Calculations on the unimolecular decomposition of CHClI2(g) to CClI2(g) and H(g) with ωB97M-V//ωB97X-D3(BJ) (remark: not checked against measurements) yield an energy required to break the bond at T = 0 K of 3.90 eV.